DFT results

## •N≡Ga3 dangling bond with the N replaced by S, near the interface of SiO2 on polar-face Al0.25Ga0.75N, in the Al0.25Ga0.75N, 1.1 Å away from interface 2 with SiO2, nitrogen face (000-1)
TASK results
remark: one site in one model; the defect moves or rebonds away from this site; the same calculation in HSE06 missed its lab check
transition level above valence band of Al0.25Ga0.75N (+2/0): 0.54 eV